First-principles data

## RbMoReO7 (Cmc21)
r2SCAN+U+rVV10 results
calculated density: 5.36 g cm⁻³
decomposition energy (negative if stable): 31 meV atom⁻¹

## BaNiIr (Imma)
r²SCAN results
shear modulus μ: 35 GPa
Young's modulus of elasticity: 95 GPa

## CsTa14W20Sb4 (P4/mmm)
r²SCAN results
heat of formation: -0.13 eV/atom

## B3 MgSe
TASK results
calculated direct–fundamental bandgap difference (TASK): 0.00 eV